DFT (PBE) run on K2PdSe2 (Immm) finished: formation energy = -0.9 eV/atom
hybrid DFT (HSE06) run on TlBiKrO2 (Cmcm) finished: computed lowest direct bandgap = 3.30 eV